DFT results

(101) surface of α-cristobalite SiO2 with 4.9 Q³ silanols per nm², reaction Sn-O-H* + LaCp3 → Sn-O-La(C5H5)2* + CpH (next cycle's ligand exchange; following O-H* + SnCl4 → O-SnCl3* + HCl and then O-SnCl3* + H2O → O-SnCl2(OH)* + HCl and then O-SnCl2(OH)* + H2O → O-SnCl(OH)2* + HCl and then O-SnCl(OH)2* + H2O → O-Sn(OH)3* + HCl; the grafted Sn is bonded to one O and one OH of the surface), 1.63 nm² supercell by RPBE//r2SCAN+rVV10 (remark: r2SCAN+rVV10 missed its lab check on barriers; the starting surface has a lower form) -> energy barrier relative to the adsorbed reactants 0.63 eV, relative energy of the TS (separated reactants = 0) 0.82 eV, E(TS) − E(adsorbed products) 0.64 eV